Calculated properties

Compound & Space group & Functional & Result \\
\hline
BaMg3In2 intermetallic & P6_3/mmc & r²SCAN & wavelength (dip in reflectance) 480 nm; reflectance (dip in reflectance) 56 % \\
MnRh2Zn & P4/mmm & r²SCAN & field gradient Vzz (Mn) -0.15 ×10²¹ V/m²; field gradient's asymmetry (Mn) 0.89; quadrupole coupling size (Mn) 1.16 MHz; highest NQR line (Mn) 0.313 MHz; field gradient Vzz (Rh) -1.46 ×10²¹ V/m²; field gradient's asymmetry (Rh) 0.96 \\
strontium scandium phosphide Sr3ScP3 & P2_1/c & r2SCAN+rVV10 & formation energy -1.38 eV/atom \\
C5H7NO3 & Fdd2 & r2SCAN+rVV10 & nearest neighbours (H–O) 1.01 Å; nearest neighbours (H–N) 1.02 Å; nearest neighbours (C–H) 1.08 Å; nearest neighbours (C–O) 1.22 Å \\
Y2IrZnC & P4/mmm & r²SCAN & states at the Fermi level 0.55 per eV per atom \\
YMg5Rh6 intermetallic & Cmmm & r²SCAN & states at the Fermi level 0.44 per eV per atom \\
SnScCuSeS2 & Cmcm & r2SCAN shifted to the HSE06 gap & refractive index at long wavelengths 3.24; electronic permittivity 10.5; refractive index at 589 nm 3.88; birefringence at long wavelengths 0.168; birefringence at 589 nm 0.149; onset of direct absorption at 1 per μm 2.03 eV \\
Ca3CdN & Pm-3m & r2SCAN shifted to the HSE06 gap & refractive index at long wavelengths 5.14; electronic permittivity 26.4; refractive index at 589 nm 2.33; onset of direct absorption at 1 per μm 0.57 eV; calculated onset above band gap 0.10 eV; onset of direct absorption at 10 per μm 0.65 eV \\